Task: estimate the rev-vdW-DF2 result for the reaction HCOOH* → HCOO* + H* on Ru(0001) precovered with 1.9 (EtCp) per nm² (1.59 nm² cell) (remark: this method missed its lab check on clean surfaces' barriers; the clean surface's cell may differ in width).
Answer: ΔEa,app (covered − clean), with gas-phase reference states -0.09 eV

Task: estimate the optB88-vdW//rev-vdW-DF2 result for the reaction MoH2Cp2* → MoH2(Cp)* + (Cp)* on Mo(110) precovered with 1.1 (Cp) per nm² (1.75 nm² surface supercell) (remark: the same calculation in rev-vdW-DF2 missed its lab check on clean surfaces' barriers; the barrier may be far too high, as the path may not begin at the reactant's lowest pose; the clean surface was searched harder than the layer; the clean surface's value is doubtful).
Answer: ΔEa,app (covered − clean), with gas-phase reference states 0.45 eV

Q: What does rev-vdW-DF2 give for the reaction Rh(C2H4)2(Cp)* → Rh(C2H4)(Cp)* + C2H4* on Rh(111) precovered with 10.2 O per nm² (1.57 nm² cell) (remark: this method missed its lab check on clean surfaces' barriers; it binds differently on the clean surface)?
A: The ΔEa,app (covered − clean), with gas-phase reference states is -0.87 eV.

Task: estimate the optB88-vdW//rev-vdW-DF2 result for IrCl* → Ir* + Cl* on O-precovered Ir(111) (9.7 O/nm²) (1.03 nm² surface supercell) (remark: the same calculation in rev-vdW-DF2 missed its lab check on clean surfaces' barriers; the barrier may be too high, as the path starts above the reactants' lowest state; the saddle has no imaginary mode on a rigid slab; the layer rearranges into a higher form than its reference, and a lower one may exist; the search may have missed a lower arrangement of the layer).
Answer: ΔEa,app (covered − clean), with gas-phase reference states 1.36 eV